{"formula": "Fe5Si3", "sg": "P63/mcm", "case": "Ni substituting for Si, 1 in 12", "xc": "r2SCAN meta-GGA", "substitution energy [eV]": 0.72}
{"formula": "monoclinic Ag3Sr2BaO6", "sg": "C2/m, monoclinic", "xc": "MACE-MPA-0 (machine-learned potential)", "bulk modulus [GPa]": 79}
{"formula": "monoclinic Ga3In3N5As", "sg": "Cm, monoclinic", "case": "oxygen replacing nitrogen (site 4 of 5), 1 out of 15", "xc": "DFT (PBEsol)", "density of states within about 0.4 eV of the Fermi level [states/eV per atom]": 0.065}
{"formula": "hexagonal CrBaS3(10-10) surface", "sg": "P6_3/mmc, hexagonal", "case": "22.8 Å thick layer", "xc": "r2SCAN meta-GGA", "net magnetic moment [μB/atom]": 0.40}
{"formula": "tetragonal Ni6PdPt2(100) surface", "sg": "P4_2/mnm, tetragonal", "case": "11.5 Å thick layer", "xc": "optPBE-vdW", "work function [eV]": 5.00}
{"formula": "tetragonal AuCu2Y3", "sg": "P4/mmm, tetragonal", "xc": "DFT-LDA", "density of states within about 0.4 eV of the Fermi level [states/eV per atom]": 0.725}
{"formula": "aragonite (calcium carbonate)", "case": "(001) face, 11.9 Å thick layer", "xc": "MS-PBEl", "electron affinity [eV]": 0.64}
{"formula": "tetragonal Ir2Mo5Ti", "sg": "P-4m2, tetragonal", "case": "neutral vacant iridium site, 32 atoms per supercell, pure elements as reference", "xc": "DFT (PBEsol)", "formation energy [eV]": 3.99}
{"formula": "CsIBr2", "sg": "R-3m", "xc": "DFT (PBEsol)", "remark": "without LO-TO splitting", "highest zone-center phonon frequency [cm-1]": 168}
{"formula": "tetragonal AlCoTi(100) surface", "sg": "I4mm, tetragonal", "case": "8.5 Å thick layer", "xc": "BEEF-vdW", "remark": "doubtful: it includes the strain energy of another functional's geometry", "surface energy [J/m2]": 2.39}
{"formula": "Nb2YB6", "case": "thin film exposing the (10-10) face, thickness ≈ 14 Å, indexed as {11-20} in the underlying hexagonal cell, Cr substituted for the outermost Nb", "xc": "DFT (PBEsol)", "net magnetic moment [μB/atom]": 0.11}
{"formula": "triclinic Ga2In6P3As5", "sg": "P1, triclinic", "case": "neutral gallium-on-phosphorus antisite (next to 2 Ga and 2 In), 32 atoms per supercell, pure elements as reference", "xc": "r²SCAN+D4", "formation energy [eV]": 2.12}
{"formula": "orthorhombic In3Ag2CuMg6Ba3", "sg": "Fmm2, orthorhombic", "xc": "DFT (PBEsol)", "formation energy [eV/atom]": -0.22}
{"formula": "GaBN2", "sg": "P3m1", "case": "(11-20) surface, 4.3 Å film", "xc": "HSE06 hybrid DFT", "computed band gap [eV]": 2.77}
{"formula": "triclinic RbP2H3O6", "sg": "P-1, triclinic", "case": "selenium replacing phosphorus (site 2 of 2), 1 out of 4", "xc": "DD-RSH-CAM", "computed widest gap near the Fermi level [eV]": 5.635, "computed gap between filled and empty levels [eV]": 5.635, "net spin moment of the cell [μB]": 1, "largest spin moment on one atom [μB]": 0.244}
{"formula": "orthorhombic LiH2OCl", "sg": "Pmma, orthorhombic", "case": "bromine replacing chlorine, 1 out of 8", "xc": "HSE06 hybrid DFT", "lattice constant a [Å]": 5.909, "lattice constant b [Å]": 3.890, "lattice constant c [Å]": 5.051, "mean distance from the doped site to its 2 nearest neighbours [Å]": 2.284, "change in volume per atom [%]": 1.911}